Computed values

Within harmonic transition-state theory on optB88-vdW//rev-vdW-DF2, the elementary step Ru(C2H4)Cl(CO)3* + * → RuCl(CO)3* + C2H4* on Ru(0001) (remark: the same calculation in rev-vdW-DF2 missed its lab check on barriers; a ligand is bound by another atom than usual; only an estimate, as no saddle converged) is found to have a log10 of the forward rate constant in s⁻¹ at 200 °C of 5.9, a log10 of the forward rate constant in s⁻¹ at 300 °C of 7.4 and a log10 of the forward rate constant in s⁻¹ at 400 °C of 8.5. initially bare MgO(100), after replacing 5.7 O per nm² by 2 Br each (1.41 nm² cell) was studied in r²SCAN+rVV10 (remark: a rebuilt layer, which a real surface needn't reach; from a provisional projection), where its avg. ICOHP(Mg–O) before modification (intact back bonds, lifted surface Mg bound to 4 added Br) equals -1.41 eV and its mean ICOHP after surface treatment for the intact magnesium–oxygen back bonds of a lifted surface Mg attached to 4 added Br equals -1.42 eV.